Calculated properties

AgZn₂Al₆ (space group C2/c, monoclinic) / DFT-r2SCAN / nearest neighbours (Zn–Al) 2.57 Å / nearest neighbours (Ag–Al) 2.65 Å
ZrIrPdAl (space group F-43m, cubic) / DFT-r2SCAN / reflectance (450 nm) 34 % / reflectance (550 nm) 38 % / reflectance (633 nm) 41 % / reflectance (650 nm) 43 %
SrSn₃Te₄ (space group Cmmm, orthorhombic) / r2SCAN+rVV10 / electron density of states mass 0.25 m_e / effective density of conduction states at 300 K 3.1e+18 per cm³ / distance to the next conduction band 0.00 eV / hole mass 0.062 m_e / hole density of states mass 0.068 m_e / effective density of valence states at 300 K 4.5e+17 per cm³
CuIn₅ (space group P4/mmm, tetragonal) / DFT-r2SCAN / density 7.63 g/cm³
ScPd₂Sb (space group Pmmn, orthorhombic) / DFT-r2SCAN / quadrupole coupling size (Pd) 43.5 MHz / highest NQR line (Pd) 12.6 MHz / field gradient Vzz (Sb) -17.9 ×10²¹ V/m² / field gradient's asymmetry (Sb) 0.15 / quadrupole coupling size (Sb) 235 MHz / highest NQR line (Sb) 70.3 MHz
SrCaCu2Zn2 (space group P-3m1) / DFT-r2SCAN / nearest neighbours (Cu–Zn) 2.49 Å / nearest neighbours (Ca–Cu) 3.11 Å / nearest neighbours (Sr–Zn) 3.34 Å
Sr2Cu2CoO2S2 (space group I4/mmm) / r2SCAN shifted to the HSE06 gap / theoretical onset above band gap 0.09 eV / onset of direct absorption at 10 per μm 3.49 eV / direct absorption at 589 nm 0.00 per μm / efficiency of an ideal solar cell 0.5 μm thick by direct absorption 8.3 %
NaTlTe₂ (space group P-6m2, hexagonal) / r2SCAN+rVV10 / volume 35 Å³ per atom